Computed values

crystal & space group & system & method & remark & N(E$_{F}$) per atom of the conductor [states/(eV atom)] \\
\hline
molybdenum phosphide & P$\bar{6}$m2 & free-standing 0.65 nm thick (11-20) film, 4 layers of atoms, upper face decorated with ordered chlorine adatoms at an areal density of 5.6 nm⁻² & RPBE on rescaled r2SCAN geometries & functionals differ widely on its moments & 0.879 \\